Computed values

compound  symmetry  system  theory  DOS within ~0.2 eV of EF [states/eV per atom]
SrAg2SbAs (100) surface  P4/nmm, no. 129  11.5-Å-thick slab  DFT-LDA  0.478